Calculated properties

1. Mo(110) with half a monolayer of O adsorbed at three-fold hollows in a (2×1) pattern, C atom (in C2H5Zn; bonded to 2 H, C and Zn) of reacted ZnEt2 (split into C2H5Zn (on Mo) and C2H5 (on Mo)), coverage 0.89 per nm²: PBEsol ΔSCF on r2SCAN+rVV10 geometries (remark: not checked against measurements; other products may be lower) core-level C 1s binding-energy shift (relative to C bonded to 2 H, C and Zn in gaseous ZnEt2, after adding the adsorbate-free surface's work function) -1.16 eV
2. clean (-111) face of HfO2 in the monoclinic phase, C atom (bonded to 3 H and C; one of 2 alike) of intact adsorbed iPrOH, coverage 0.76 per nm²: HSE06 ΔSCF on r2SCAN+rVV10 geometries (remark: not checked against measurements) core-level C 1s binding-energy shift (relative to C bonded to 3 H and C in gaseous iPrOH) -0.18 eV
3. SiO2 (amorphous, 4.1 surface OH per nm²), C atom (in a molecule with no bond to the surface; bonded to H, 2 C and Ru; C-C 1.42 Å, C-Ru 2.22 Å; one of 6 alike) of intact adsorbed (benzene)(1,3-cyclohexadiene)ruthenium, coverage 0.69 per nm²: PBEsol ΔSCF on r2SCAN+rVV10 geometries (remark: not checked against measurements; one small patch, and a learned potential made the glass; the surface is metastable, as it has a lower form) core-level C 1s binding-energy shift (relative to C bonded to H, 2 C and Ru in gaseous Ru(C6H6)(chd), 1.42, 1.42 and 2.21 Å from its heavy neighbours) -0.12 eV
4. bare Ru(0001), C atom (bonded to H, O and C, and to 2 Ru of the surface) of intact adsorbed MeCHO, coverage 0.99 per nm²: r2SCAN ΔSCF on r2SCAN+rVV10 geometries (remark: not checked against measurements; at best metastable, as a reacted form is lower) core-level C 1s binding-energy shift (relative to C bonded to H, O and C in gaseous MeCHO, after adding the adsorbate-free surface's work function) -3.41 eV, initial-state part of the C 1s shift (relative to C bonded to H, O and C in gaseous MeCHO, after adding the adsorbate-free surface's work function) 1.16 eV, final-state (screening) part of the C 1s shift (relative to C bonded to H, O and C in gaseous MeCHO, after adding the adsorbate-free surface's work function) -4.57 eV
5. H-terminated Si(100)-(2×1) (one H per dimer atom), C atom (in C9H17HfN2; bonded to H, 2 C and Hf; one of 5 alike) of the adsorbed product of the step Si-H* + HfCp(NMe2)3 → Si-Hf(C5H5)(NMe2)2* + HNMe2, coverage 0.85 per nm²: HSE06 ΔSCF on r2SCAN+rVV10 geometries (remark: not checked against measurements; the product may have lower forms) C 1s CLS (zero at C attached to H, 2 C and Hf in gas-phase Hf(C5H5)(NMe2)3) -0.32 eV
6. hydroxylated α-Al2O3(0001) slab carrying 15.3 bridging OH groups per square nanometer of surface, C atom (in C8H10O2Ru; bonded to 2 H, C and Ru; one of 2 alike) of the adsorbed product of the step Ru(dmbd)(CO)3 → Ru(dmbd)(CO)2* + CO (dmbd = 2,3-dimethylbutadiene), coverage 0.73 per nm²: HSE06 ΔSCF on r2SCAN+rVV10 geometries (remark: not checked against measurements; the product may have lower forms) core-level C 1s binding-energy shift (relative to C bonded to 2 H, C and Ru in gaseous Ru(dmbd)(CO)3) -1.40 eV
7. β-Si3N4(0001) slab terminated by 6.0 NH2 and 6.0 NH per square nanometer of surface, C atom (in a molecule with no bond to the surface; bonded to 2 O and C) of intact adsorbed acetic acid, coverage 0.67 per nm²: PBEsol ΔSCF on r2SCAN+rVV10 geometries (remark: not checked against measurements; less sure, as electrons probably drifted into a level that the hole pulls down) ΔEB(C 1s) relative to C coordinated by 2 O and one C in AcOH gas -2.40 eV
8. 4H-SiC (P63mc), P on C's site next to interstitial C, 4H polytype, charge +1, on the C site with 4 Si at 1.89 Å, atom: C with 1 C at 1.48 Å, 2 Si at 1.80 to 1.89 Å and 1 P at 1.87 Å, part of the defect: PBEsol ΔSCF on r2SCAN geometries (remark: such values missed their lab check; less sure, as charge may have moved towards the hole) C 1s core-level shift with respect to the site-averaged pristine bulk value 0.62 eV